Calculated properties

With r2SCAN, we obtain for an O3≡Ge• dangling bond near the GeO$_{2}$/Ge(111) interface (5.9 Å into a-GeO$_{2}$ from interface 2 (E$_{F}$ = E$_{VBM}$ of Ge, μ set by H$_{2}$ molecules)) (remark: one site in one model; not checked against measurements) a defect formation energy from the H-passivated site, charge state 0 of 1.28 eV and a defect formation energy from the H-passivated site, charge state -1 of 1.51 eV.